BaHf(BO3)2 (R-3c) by DFT (r2SCAN) => maximum Pockels coefficient r_max 0.00 pm/V, (n³r)_max 0.00 pm/V, maximum electro-optic figure of merit n³r/ε (ε along the field) 0.00 pm/V
HfZr3O8 (P1) by DFT (r2SCAN) => maximum Pockels coefficient r_max 8.51 pm/V, (n³r)_max 90.8 pm/V, maximum electro-optic figure of merit n³r/ε (ε along the field) 3.49 pm/V
MgSc2HfO6 (R3) by DFT (r2SCAN) => maximum Pockels coefficient r_max 2.86 pm/V, (n³r)_max 24.0 pm/V, maximum electro-optic figure of merit n³r/ε (ε along the field) 1.45 pm/V
CsPbF3 (R3c) by DFT (r2SCAN) => maximum Pockels coefficient r_max 9.41 pm/V, (n³r)_max 43.6 pm/V, maximum electro-optic figure of merit n³r/ε (ε along the field) 3.20 pm/V
Cd4TeSe3 (P-43m) by r2SCAN and r2SCAN+rVV10 => maximum Pockels coefficient r_max 4.80 pm/V, (n³r)_max 86.3 pm/V, maximum electro-optic figure of merit n³r/ε (ε along the field) 8.48 pm/V, refractive index 2.62
Ag3SnF7 (Cm) by DFT (r2SCAN) => maximum Pockels coefficient r_max 3.87 pm/V, (n³r)_max 19.1 pm/V, maximum electro-optic figure of merit n³r/ε (ε along the field) 2.74 pm/V
Se2S (C2) by r2SCAN and r2SCAN+rVV10 => maximum Pockels coefficient r_max 14.4 pm/V, (n³r)_max 257 pm/V, maximum electro-optic figure of merit n³r/ε (ε along the field) 34.8 pm/V
MgGaAlO4 (P4122) by DFT (r2SCAN) => maximum Pockels coefficient r_max 0.03 pm/V, (n³r)_max 0.16 pm/V, maximum electro-optic figure of merit n³r/ε (ε along the field) 0.02 pm/V